Calculated properties

the reaction SiHClBr(g) → SiClBr(g) + H(g) was studied in PBE0-D3(BJ)//ωB97X-D3(BJ) (remark: not checked against measurements), where its bond dissociation energy at 0 K equals 2.07 eV.

Within a collision-limit estimate on ωB97M(2)//PBE0-D3(BJ), the gas-phase reaction LaBr → La + Br (remark: not checked against measurements; a ground state's spin is unsure; spin-orbit coupling is treated only roughly) is found to have an upper bound on log10(k∞/s⁻¹) at 200 °C of -33.3, an upper bound on log10(k∞/s⁻¹) at 300 °C of -25.0 and an upper bound on log10(k∞/s⁻¹) at 400 °C of -19.1.

Within binary-encounter-Bethe (BEB) theory on Hartree-Fock orbitals with an ωB97M-V threshold, gaseous CH2ClCH2Cl (name: 1,2-dichloroethane) is found to have a maximum total electron-impact ionization cross section of 11.1 Å².

A metal with a share of the trapped electrons at an O vacancy (charge 0) in a-InGaZnO (In:Ga:Zn = 10:1:1) was studied in LAK on r²SCAN geometries (remark: such values missed their lab check, which had only other elements; a learned potential made the glass; most sites may ionize in a larger cell; some sites include a lasting rearrangement of the glass), where its mean abs(C_Q) of ¹¹⁵In bonded to 5 O (9 sites) equals 162 MHz.

the gas-phase dissociative electron attachment e⁻ + Ir(C5Me5) → Ir + C5Me5⁻ was studied in PBE0-D3(BJ)//ωB97X-D3(BJ) (remark: not checked against measurements; includes a large, rough spin-orbit shift; a ground state's spin is unsure), where its 0 K thermochemical threshold energy equals 1.81 eV.

Al on Si's site next to interstitial H in α-quartz SiO2 in P3221 (charge -1, spin 1/2, about C1 symmetry, nucleus: H with 6 O at 2.24 to 2.48 Å, 1 Al at 2.44 Å and 1 Si at 2.53 Å, part of the defect and with the most spin) was studied in HSE06 (remark: this charge is never the stable one), where its weakest principal component of the ¹H hyperfine interaction equals 1429 MHz, its intermediate-magnitude principal value of the ¹H hyperfine tensor equals 1431 MHz and its strongest principal component of the ¹H hyperfine interaction equals 1437 MHz.

Within ωB97M-V/C-PCM//B3LYP-D4, the breaking of the V-O bond in a cluster model of V2O5, VO(OH)2-OVO(OH)2, on reaction with H3PO4 in the aqueous phase (microsolvated by 3 extra waters, 1 mol/L etchant, metal binds the entering ligand first) (remark: this method missed its lab check; in ωB97M-V/SMD it lies below a neighboring minimum, so is no barrier from that side; includes the metal's uptake of water; the metal may hold too few waters; forms with a further bridge, which can be much lower, were left out) is found to have a relative free energy of the second transition structure (H transfer) at 25 °C, with the sum of the isolated reactants set to zero of 39.6 kJ/mol.

the third transition state of the Ti-O cleavage reaction in the aqueous etching of TiO2 by NH3 (modeled with the Ti(OH)3-OTi(OH)3 cluster) (3 further explicit waters, etchant at 1 mol/L, a path on which the metal first binds the new group; at this point: Ti-O breaks) was studied in ωB97M-V/SMD//B3LYP-D4, where its Wiberg bond order between the central Ti and the leaving O equals 0.06, its central Ti atomic charge (IAO) equals 1.48 e and its net atomic charge of the leaving O from IAO population analysis equals -0.79 e.

An F atom (bonded to Nb; F-Nb 1.87 Å; one of 2 alike) of gaseous niobium pentafluoride (NbF5) (isolated molecule) was studied in HSE06 ΔSCF on r²SCAN+rVV10 geometries (remark: its lab check passed, but lacked some of these elements), where its vacuum-referenced F 1s core-level binding energy calibrated against one experimental peak equals 692.47 eV and its F 1s core-level shift with respect to H-bound F in gaseous HF equals -1.84 eV.

the gas-phase reaction Ag(OMe) → AgH + HCHO was studied in r²SCAN-D4//PBE0-D3(BJ) (remark: not checked against measurements), where its reaction enthalpy at 298 K equals 47.0 kJ/mol.

An O atom (bonded to 2 In and 2 Zn; 3.61 Å from the defect) at interstitial H (charge +1; as a hydroxyl; nearest metals Zn at 2.6 Å, In at 2.8 Å, Zn at 2.8 Å, In at 2.9 Å and Ga at 3.0 Å) in a-InGaZnO (In:Ga:Zn = 5:1:3) was studied in HSE06 on r²SCAN geometries (remark: such values missed their lab check; a learned potential made the glass; includes a lasting rearrangement of the glass), where its NQCC C_Q for ¹⁷O equals -2.86 MHz.

the rupture of the Si–N linkage of Si(OH)3–NHSi(OH)3 (a molecular model of silicon nitride) by HF and H3O⁺ acting together in water (associative route in 1 M pre-associated etchant with 3 extra explicit solvent waters) was studied in PBE0-D3(BJ)/SMD//B3LYP-D4 (remark: this method missed its lab check; the change with temperature is unreliable; ωB97M-V's Si-N barriers are far below those from measured etch rates), where its log10 of the pseudo-first-order Eyring rate constant per bond in s⁻¹ at 80 °C and 1 mol/L preassociated etchant equals 7.8.

the formation of trigonal-bipyramidal [CdCl(H2O)4]⁺(aq) from octahedral [CdCl(H2O)5]⁺(aq) (both singlets) (water gained or lost referenced to the liquid) was studied in LC-ωPBE-D3(BJ)/SMD//B3LYP-D4 with no outer waters (remark: not checked against measurements), where its Gibbs energy change under standard-state conditions at 25 °C equals -2.1 kJ/mol.

Within HSE06, a C–C defect pair (C_N–C_Si) in beta-silicon nitride (charge 0, spin 1/2, on the N site with 3 Si at a mean 1.73 Å, about Cs symmetry, nucleus: N with 3 Si at 1.73 to 1.74 Å, 2.85 Å from the atom with the most spin, mean of 2 alike) is found to have a principal component of A(¹⁴N) with the smallest absolute value of 3.05 MHz, a principal component of A(¹⁴N) with the second-largest magnitude of 3.05 MHz, a principal ¹⁴N hyperfine coupling constant of largest magnitude of 11.9 MHz and a part of the ¹⁴N hyperfine constant a_iso due to core-electron spin polarization of -2.75 MHz.

Within r²SCAN + spin-orbit coupling + Boltzmann transport with a constant mean free path, CsCl-type IrGa (r²SCAN geometry) (remark: the same calculation in r2SCAN missed its lab check; the mean Hall coefficient's sign depends on the scattering that is assumed) is found to have an ordinary RH (295 K, B → 0) of -1.94 ×10⁻¹⁰ m³/C.

Within PBEsol ΔSCF on r²SCAN+rVV10 geometries, a surface Ti atom (bonded to 7 Si, and to F of the adsorbate; level with the adsorbate-free surface's top heavy atom; one of 2 alike) beside reacted octafluorocyclobutane (split into F (on Ti), C4F5 (on Ti) and 2 × F (on Si and Ti)) on bare C54-TiSi2(001) (coverage 0.64 per nm²) (remark: its lab check passed, but had no case like this; the thin slab distorts; the surface is metastable, as it has a lower form; other products may be lower) is found to have a Ti 2p3/2 binding energy shift relative to the substrate peak of 0.65 eV.

Within LAK + Boltzmann transport with a constant relaxation time, Nb2CAs MAX phase (r²SCAN geometry) (remark: the same calculation in r2SCAN missed its lab check on Hall coefficients for a constant mean free path) is found to have a weak-field ordinary Hall coefficient at 295 K with the magnetic field along the a axis of -1.44 ×10⁻¹⁰ m³/C, a 295 K low-field ordinary Hall coefficient (B along c, electrons negative, holes positive) of -1.51 ×10⁻¹⁰ m³/C and a direction-averaged initial slope dρ_H/dB of the ordinary Hall resistivity at 295 K (negative if electron-like) of -1.46 ×10⁻¹⁰ m³/C.

Within PBE0-D3(BJ)/SMD//B3LYP-D4, water-induced Si–O bond rupture in a low-κ organosilicate modeled as a Si(CH3)2(OH)-OSi(OH)3 cluster in aqueous solution (3 further explicit waters, in pure water, a second alternative to the lowest path found, associative path) (remark: this method missed its lab check) is found to have a Gibbs energy of activation at 25 °C taken as the largest increase from the reactants or any preceding minimum of 140.1 kJ/mol.

Within r2SCAN, hexagonal aluminum nitride in P63mc (B4 structure, fully relaxed (pure) shear in the (0001)[1-100] system) is found to have a d_min(Al–N) at peak stress (neighbor pairs of the unstrained lattice) of 1.85 Å and a d_max(Al–N) at peak stress over pairs that are neighbors at zero strain of 1.97 Å.

Within r2SCAN, a Ga atom (bonded to 4 O; 3.28 Å from the defect) at an O vacancy holding one H (charge -1; as H on metal; the missing O was bonded to 3 Ga; nearest metals Ga at 1.1 Å, Ga at 1.6 Å, Ga at 2.5 Å, Ga at 3.1 Å and Ga at 3.4 Å) in amorphous Ga2O3 (remark: such values missed their lab check; a learned potential made the glass; metals trap two of the electrons, and in HSE06 such forms are almost never as stable as charge +1) is found to have a NQCC C_Q for Ga-71 of 23.2 MHz and a quadrupolar asymmetry parameter ηQ of 0.20.

Within PW6B95-D3(BJ)//ωB97X-D3(BJ), the gas-phase reaction MoCl5 + cyclo[OSiH2OSiH2] → Mo(OSiH2OSiH2Cl)Cl4 (second reactant: a molecular model of a siloxane ring of two Si; surface modeled: silica) (remark: not checked against measurements) is found to have an enthalpy of reaction at 298 K of -152.4 kJ/mol.

the gas-phase reaction WI6 + H2O → WI5(OH) + HI was studied in CCSD(T)//PBE0-D3(BJ) (remark: not checked against measurements), where its reaction enthalpy at 298 K equals -6.0 kJ/mol.

Within r²SCAN on PBEsol geometries, Al lattice sites left vacant at random in cubic Ir-Al compound IrAl in Pm-3m (12% of Al sites, equivalent to 6.1 per 100 total lattice sites) is found to have an approximate relative contribution of iridium to the PDOS at EF of 97 % and an approximate relative contribution of aluminum to the PDOS at EF of 3 %.

Within r²SCAN+rVV10, a Hf atom (in C6H18HfN3O3; bonded to 3 N and O, and to 2 O of the surface) of the adsorbed product of the step O-Hf(NMe2)3* + O3 → O-Hf(NMe2)2(NMeCH2-OOOH)* (earlier: Hf(NMe2)4 binds at O-H and loses NMe2 as HNMe2) on hydroxyl-covered monoclinic HfO2(-111) with OH densities of 2.3 nm⁻² (terminal) and 2.3 nm⁻² (bridging) (areal coverage of 0.76 per square nanometer) (remark: the product may have lower forms) is found to have a minimum Hf–N bond length of 2.05 Å, a distance from Hf to its farthest bonded N neighbor of 2.25 Å, a Hf-O bond distance of 2.36 Å, a minimum Hf–O bond distance to the substrate of 1.94 Å, a maximum Hf–O bond distance to the substrate of 2.22 Å and a vertical position with respect to the top non-H surface atom prior to adsorption of 0.9 Å.

Within r2SCAN, Mn at the coincidence interface of Cu(111) with Ta-terminated trigonal Ta2N(0001) (substituting for Cu 3.2 Å from the interface plane, one solute atom per 0.72 nm², matched at 13:9 surface cells, rotated by 13.9°, Ta2N strained by -1.2% and -1.2%) (remark: not checked against measurements; an idealized interface, with no sites tried inside the Ta2N) is found to have a solute segregation energy, referenced to a substitutional site in bulk Cu (negative values favour segregation) of -0.03 eV.

Within CCSD(T)//ωB97X-D3(BJ), the gas-phase electron-impact dissociative ionization e + HfOBr2 → HfOBr⁺ + Br + 2e (remark: not checked against measurements) is found to have a 0 K thermochemical threshold energy of 11.89 eV.

Within HSE06, interstitial O in a non-crystalline In-Ga-Zn mixed oxide (In:Ga:Zn = 2:1:2 by moles of metal) (local structure when q = 0: peroxide unit, one O bound to Zn/In at 1.95/2.14 Å, the other to In/In at 2.17/2.34 Å) (remark: a learned potential made the glass; not checked against measurements, and a related check on crystals missed; a single hole may be bound too weakly; one site in one model) is found to have a (1−/0) CTL below the CBM of 0.10 eV, a (2−/1−) CTL below the CBM of 1.04 eV, a (1−/0) CTL above the VBM of 2.28 eV and a (2−/1−) CTL above the VBM of 1.34 eV.

Within DD-RSH-CAM, interstitial Mn in 2H-WSe2 in P63/mmc is found to have a Mn–Se nearest-neighbour bond length for charge +2 of 2.59 Å and a Mn–Se nearest-neighbour bond length for charge +1 of 2.60 Å.

Within HSE06 (relaxed in HSE06) + transition-state theory with r²SCAN prefactors, an O vacancy in amorphous In-Ga oxide (In:Ga = 1:2) (180-atom sample no. 1) (remark: a learned potential made the glass; not checked against measurements; a lower path may be missing) is found to have an activation energy of the defect's diffusivity at charge +2, 100 to 400 °C of 1.31 eV and an Arrhenius pre-exponential of the diffusivity as log10(D0 in cm²/s), q = +2, T = 100–400 °C of -0.2.

the gas-phase dissociative electron attachment e⁻ + CH3I → CH2I⁻ + H was studied in CCSD(T)//ωB97X-D3(BJ) (remark: not checked against measurements), where its 0 K thermochemical threshold energy equals 3.15 eV.

Within RPBE//rev-vdW-DF2, the reaction IrCp(CO)2* → IrCp(CO)* + CO* on Ir(211) (remark: it probably has a faster way to split) is found to have a transition-state level on the energy profile, with the gas-phase reactant as zero of -2.61 eV.

The reaction [C2H5O]* + Hf(NMe2)4 → NMe2* + [C2H5O]Hf(NMe2)3 (Hf(NMe2)4 = tetrakis(dimethylamido)hafnium) at a full inhibitor layer of ethanol (bound by EtOH + OH* → C2H5O* + H2O; 4.7 per nm²) on amorphous Ta2O5 with 4.7 OH per nm² (1.27 nm² cell, gas at 10 Pa) was studied in transition-state theory on ωB97M-V//r²SCAN+rVV10 (remark: not checked against measurements; from a constrained structure, not a true saddle; one patch of a glass that a learned potential made; the products lie above the transition state; the slab has a lower form; with estimated vibrations), where its Arrhenius activation energy of the surface reaction starting from the adsorbed state at 250 °C equals 0.99 eV, its log10 of the rate constant from the adsorbed state in s⁻¹ at 250 °C equals 3.5 and its log10 of the reaction probability per surface collision at 250 °C equals -6.3.